| Formula | Symmetry | Case | Theory | Result |
|---|---|---|---|---|
| monoclinic Ni₃Pd₃Fe₂ | #6 | (001) in-plane biaxial strain of -0.75% | PBEsol | maximum first-shell Fe–neighbour separation r_max 2.626 Å; ε⊥ (normal to the (001) plane) 0.551 % |
| orthorhombic Pd₂Fe₅Mn | #47 | (001) in-plane biaxial strain of -2% | r2SCAN | maximum first-shell Fe–neighbour separation r_max 3.358 Å; ε⊥ (normal to the (001) plane) 3.667 % |
| triclinic FeGe₂F₆ | #2 | - | r2SCAN+rVV10 | maximum first-shell Fe–neighbour separation r_max 2.086 Å |
| orthorhombic Ni₈CoFe₃ | #65 | (001) in-plane biaxial strain of +1.5% | PBEsol | maximum first-shell Fe–neighbour separation r_max 2.500 Å; ε⊥ (normal to the (001) plane) -1.666 % |